{"formula": "tungsten manganese boride WMn3B4", "sg": "Cm, monoclinic", "xc": "DFT-PBE", "volume [Å³ per atom]": 8.9}
{"formula": "Mn3Co6Ge2Te", "sg": "Immm", "xc": "DFT-r2SCAN", "computed band gap [eV]": 0.00}